Calculated properties

compound & symmetry & functional & result \\
\hline
LaYMg$_4$ & F$\bar{4}$3m & r²SCAN & logarithmic average phonon frequency ω$_{log}$ in r2SCAN 10.4 meV; London magnetic penetration depth of the defect-free crystal from r2SCAN 77 nm; clean-limit coherence length (r2SCAN) 70 nm; Fermi-surface variation of the superconducting energy gap Δ calculated with r2SCAN 21 %; r2SCAN product λ⟨ω²⟩ of EPC constant and mean square phonon frequency 151 meV² \\
Ti$_4$GeSb$_2$ & I4/mcm & r²SCAN & density ρ 6.33 g/cc; energy above the lowest-energy combination of other phases 39 meV/atom; atomisation energy per atom 4.57 eV atom⁻¹; density of states at the Fermi level 0.77 per eV per atom \\